Calculated properties

Q: What does DFT-r2SCAN give for HgPt₃O₄ in Cmmm, orthorhombic?
A: The modulus of rigidity is 34 GPa and the elastic modulus (E) is 95 GPa.